Computed values

rhombohedral MoAl5 (R-3c), zinc on the molybdenum site (Zn_Mo), Zn doping level: 12.5% by HSE06 => N(E) within ~0.4 eV of EF 0.257 states/eV per atom
Ag2CoAlS4 (C2) by r²SCAN => N(E) within ~0.4 eV of EF 0.497 states/eV per atom, spin polarization around the Fermi energy 9.24 %, maximum local spin moment 2.369 μB
monoclinic Sr2Pd4As3 (C2), neutral arsenic monovacancy (V_As) (4-fold site), 36 atoms per supercell by HSE06 => N(E) within ~0.4 eV of EF 0.297 states/eV per atom
monoclinic HfNb2Ti3C6 (C2/m), chlorine on the carbon site (Cl_C) (site 2 of 2), 1-in-18 replacement by HSE06 => N(E) within ~0.4 eV of EF 0.209 states/eV per atom
monoclinic Sr2Au2Ge3 (P21/m), neutral gold self-interstitial (Au_i), 28 atoms per supercell by PBEsol => N(E) within ~0.4 eV of EF 0.343 states/eV per atom
Bi2Pd (Pa-3) by HSE06 => N(E) within ~0.4 eV of EF 0.370 states/eV per atom
orthorhombic Mg3La4 (Cmmm) by r²SCAN => N(E) within ~0.4 eV of EF 1.353 states/eV per atom
LaRhAl5 (P4/mmm), neutral La-on-Rh antisite, 28-atom cell by HSE12s (remark: doubtful: a label or description may not fit the structure that was computed) => N(E) within ~0.4 eV of EF 0.377 states/eV per atom
Nb3Ir (Pm-3n), Mn substituting for Nb, 1 in 24 by BEEF-vdW => N(E) within ~0.4 eV of EF 0.794 states/eV per atom, spin polarization around the Fermi energy 1.71 %, maximum local spin moment 2.334 μB
orthorhombic Y4Au6SiGe (Fmm2) by PBEsol => N(E) within ~0.4 eV of EF 0.478 states/eV per atom
tetragonal GaSiTe4 (I-4), sulfur on the tellurium site (S_Te), 1-in-20 replacement by r²SCAN => N(E) within ~0.4 eV of EF 0.493 states/eV per atom
monoclinic Ca2La2Ir (P2/m) by LDA => N(E) within ~0.4 eV of EF 0.971 states/eV per atom
hexagonal Pd2InSb (P-6m2), gallium on the indium site (Ga_In), 1-in-8 replacement by HSE06 => N(E) within ~0.4 eV of EF 0.408 states/eV per atom
tetragonal CaLa2Zn3 (P4/mmm) by HSE06 => N(E) within ~0.4 eV of EF 0.645 states/eV per atom
Ba2Ag3GaSn4 (P-4m2), In substituting for Ag (4-fold site), 1 in 12 by PBEsol => N(E) within ~0.4 eV of EF 0.367 states/eV per atom
hexagonal Sc6RuSe2 (P-62m) by LDA (VWN) => N(E) within ~0.4 eV of EF 1.016 states/eV per atom